Calculated properties

r²SCAN+U gives orthorhombic UNaO2Br2 [No. 38] a mean atomic volume of 25.6 Å3/atom.

r²SCAN+U predicts that Ba2LaFe3O9 [P-3m1] has a dE_g/dP of 4.0 meV/GPa, a calculated change in band gap per unit volumetric strain of -0.66 eV, a calculated derivative of the smallest direct gap with respect to ln V of -0.40 eV, a d ln M/d ln V of 0.21 and a bulk modulus of 163 GPa.

HSE06 predicts that tetragonal UY3N4 [No. 139] has a calculated band gap of 0.00 eV.

r2SCAN gives orthorhombic SnMnCuSe4 [No. 74] a Bader partial charge averaged over Cu sites of 0.49 e, a Bader partial charge averaged over Mn sites of 1.19 e, a Bader partial charge averaged over Sn sites of 1.35 e and a Bader partial charge averaged over Se sites of -0.76 e.

r2SCAN predicts that rhombohedral Ba7ZrB6O18 [No. 148] has a modulus of rigidity (G) of 30.2 GPa, an elastic modulus of 77.2 GPa, a negative ratio of transverse to axial strain of 0.28, a density of 4.82 g/cm^3, a bulk modulus of 56.3 GPa and a universal anisotropy of 0.19.

r²SCAN+rVV10 predicts that monoclinic UPb3Tl2Te6 [No. 12] has a Bader partial charge averaged over Tl sites of 0.43 e, a Bader partial charge averaged over Pb sites of 0.78 e, a Bader partial charge averaged over U sites of 1.75 e and a Bader partial charge averaged over Te sites of -0.82 e.

r2SCAN predicts that LaRhGa2 [Cmmm] has an elastic constant C11 of 152 GPa, an elastic constant C12 of 54.9 GPa, an elastic constant C13 of 75.5 GPa, an elastic constant C22 of 194 GPa, an elastic constant C23 of 73.3 GPa and an elastic constant C33 of 120 GPa.

r2SCAN gives tetragonal Ag2YLaAs4 [No. 99] a La-site V_zz of 4.05 ×10²¹ V/m², a η_Q(La) of 0.00, an absolute value of eQV_zz/h at the lanthanum nucleus of 20.2 MHz, a highest-frequency La NQR line of 4.33 MHz, an Y-site V_zz of 2.47 ×10²¹ V/m² and a η_Q(Y) of 0.00.

r2SCAN predicts that cubic Mg24La5 [No. 217] (remark: metallic, and in good metals electrons carry most of the heat) has a B/G of 2.26, a P-wave velocity V_P of 4.46 km/s, a S-wave velocity V_S of 2.35 km/s, an average acoustic velocity of 2.63 km/s, a Debye characteristic temperature of 264 K and an amorphous limit of the lattice thermal conductivity of 0.58 W/mK.

r2SCAN predicts that hexagonal CuCaSi [No. 194] has an absorption cross section per unit volume of a small sphere in water from 400 to 700 nm of 36 μm²/μm³ and an absorption cross section per unit volume of a small sphere in water from 700 to 1350 nm of 5.2 μm²/μm³.

r2SCAN predicts that rhombohedral PtPdLa2 [No. 166] has an interband imaginary permittivity ε″ at 0.5 eV of 7.6, an interband imaginary permittivity ε″ at 0.75 eV of 2.1, an interband imaginary permittivity ε″ at 1 eV of 12, an interband imaginary permittivity ε″ at 1.25 eV of 25, an interband imaginary permittivity ε″ at 1.5 eV of 36 and an interband imaginary permittivity ε″ at 2 eV of 11.

r2SCAN predicts that hexagonal Sn6V6Er [No. 191] has a mean atomic volume of 18.3 Å3/atom.

r2SCAN predicts that orthorhombic CuBa2Si [No. 38] has a ΔH_f of -0.29 eV atom⁻¹.

HSE06 gives trigonal Mg2SrBr6 [No. 162] a calculated direct gap E_g^dir of 5.48 eV, a calculated fundamental gap including spin–orbit effects of 5.35 eV and a calculated min. direct gap (incl. SOC) of 5.35 eV.

r2SCAN gives Y4PdPSe2 [P2/m] a real part of the relative permittivity at 633 nm of 3.7 and an imaginary part of the dielectric function at 633 nm of 3.5.

r2SCAN predicts that monoclinic Au2Ag3Cu4 [No. 12] has an electronic density of states N(E_F) with SO coupling of 0.27 per eV per atom.